Computed values

[PW91] Pd3Ir (space group Pm-3m): N(E) within ~0.2 eV of EF = 1.459 states/eV per atom
[GGA-PBEsol] Hg2Ca2AsSb (space group P4mm), on the lattice of Na2Ca2AsSb: N(E) within ~0.2 eV of EF = 0.551 states/eV per atom
[rSCAN] NbAg (space group Pmma): N(E) within ~0.2 eV of EF = 0.601 states/eV per atom, mean Fermi velocity ⟨vF⟩ = 4.643 10⁵ m/s
[vdW-DF2] BaSrTiRuO6 (space group P4mm), -0.75% biaxial strain in the (110) plane: N(E) within ~0.2 eV of EF = 0.390 states/eV per atom
[GGA-PBEsol] rutile tungsten dioxide: N(E) within ~0.2 eV of EF = 0.321 states/eV per atom
[GGA-PBE] HfMoN2 (space group P-6m2): N(E) within ~0.2 eV of EF = 0.424 states/eV per atom, mean Fermi velocity ⟨vF⟩ = 4.566 10⁵ m/s
[TPSS] Ba2Ag2CSe (space group P-6m2), at 0.5 GPa (remark: doubtful): N(E) within ~0.2 eV of EF = 0.088 states/eV per atom
[PBE+D3(BJ)] TiVI6 (space group P-31m): N(E) within ~0.2 eV of EF = 0.550 states/eV per atom, spin polarisation near the Fermi level = 54.90 %, maximum local spin moment = 2.133 Bohr magnetons
[GGA-PBEsol] CdSnO2 (space group P4/nmm): N(E) within ~0.2 eV of EF = 0.190 states/eV per atom
[GGA-PBE] PtCu3Al4 (space group P4/mmm), -1.5% biaxial strain in the (001) plane: N(E) within ~0.2 eV of EF = 0.250 states/eV per atom
[GGA-PBE] WTiCGe (space group R3m): N(E) within ~0.2 eV of EF = 0.631 states/eV per atom, mean Fermi velocity ⟨vF⟩ = 4.288 10⁵ m/s
[AM05] AuSbAsI (space group R3m): N(E) within ~0.2 eV of EF = 0.592 states/eV per atom, mean Fermi velocity ⟨vF⟩ = 5.916 10⁵ m/s
[r²SCAN] YNi5 (space group P6/mmm): N(E) within ~0.2 eV of EF = 0.725 states/eV per atom, spin polarisation near the Fermi level = -51.33 %, maximum local spin moment = 0.432 Bohr magnetons
[GGA-PBE] α-gallium, (100) biaxial strain, ε = -1%: N(E) within ~0.2 eV of EF = 0.235 states/eV per atom, mean Fermi velocity ⟨vF⟩ = 7.653 10⁵ m/s
[GGA-PBEsol] rock-salt hafnium mononitride, (001) biaxial strain, ε = +1%: N(E) within ~0.2 eV of EF = 0.298 states/eV per atom, mean Fermi velocity ⟨vF⟩ = 10.97 10⁵ m/s, E_strain = 4.844 meV per atom, ⟨σ∥⟩ (tension positive) = 6.604 GPa
[GGA-PBEsol] CeRu2Si2 (space group I4/mmm), -3% uniaxial strain parallel to [100] (remark: doubtful): N(E) within ~0.2 eV of EF = 1.130 states/eV per atom, maximum local spin moment = 0.000 Bohr magnetons
[LDA] β-titanium: N(E) within ~0.2 eV of EF = 2.004 states/eV per atom, mean Fermi velocity ⟨vF⟩ = 3.270 10⁵ m/s, structural energy difference ΔE relative to the fcc phase = 37.98 meV per atom
[GGA-PBE] SnSi2 (space group Fm-3m): N(E) within ~0.2 eV of EF = 0.613 states/eV per atom, mean Fermi velocity ⟨vF⟩ = 10.52 10⁵ m/s, energy per atom referenced to the I-4m2 structure = 598.0 meV per atom
[PBE+D3(BJ)] TaMoS2Te2 (space group P-6m2): N(E) within ~0.2 eV of EF = 0.586 states/eV per atom
[GGA-PBEsol] HfTi2NbN4 (space group P4mm), (100) biaxial strain, ε = +1.5%: N(E) within ~0.2 eV of EF = 0.406 states/eV per atom, E_strain = 7.845 meV per atom, ⟨σ∥⟩ (tension positive) = 8.266 GPa
[r²SCAN+rVV10] TiWO4 (space group I-4m2), (001) biaxial strain, ε = -1.5%: N(E) within ~0.2 eV of EF = 0.263 states/eV per atom
[LAK] MoTaW2N4 (space group P2/m), external pressure of 2.5 GPa: N(E) within ~0.2 eV of EF = 0.443 states/eV per atom
[GGA-PBEsol] SrMg3 (space group P63/mmc): N(E) within ~0.2 eV of EF = 0.714 states/eV per atom
[GGA-PBEsol] LiPtCd2 (space group Fm-3m): N(E) within ~0.2 eV of EF = 0.316 states/eV per atom, mean Fermi velocity ⟨vF⟩ = 10.59 10⁵ m/s, orientationally averaged unscreened plasma frequency = 7.682 eV, ρ × λ (directional average) = 9.364 10⁻¹⁶ Ω m²